Computed values

DFT-r2SCAN predicts that Fe4Al3Si in #123 has an average formation energy E_f for a vacancy set of 1.12 eV.
DFT-r2SCAN predicts that SrIn3 in P63/mmc has an average formation energy E_f for a vacancy set of 0.80 eV.